Simulation summary

Crystal & Space group & System & Theory & Remark & Energy relative to the C2/m order [meV/atom] \\
\hline
triclinic Sc$_2$InGa$_2$N$_5$ (scandium indium gallium nitride) & P$\bar{1}$ & P-1 order with 44% unlike pairs & HSE06 & doubtful: it includes the strain energy of another functional's geometry & -1.185 \\
triclinic Ta$_2$SnS$_6$ (tantalum tin sulfide) & P1 & P1 order & rev-vdW-DF2 & doubtful: it includes the strain energy of another functional's geometry & 31.74 \\
triclinic intermetallic MgY$_2$Zn$_2$Cd$_2$ & P$\bar{1}$ & P-1 order with 29% unlike pairs & PET-OMat-S (machine-learned potential) & - & 14.41 \\
triclinic Co$_2$PdSe$_4$ (cobalt palladium selenide) & P1 & P1 order & HSE06 & doubtful: it includes the strain energy of another functional's geometry & 36.66 \\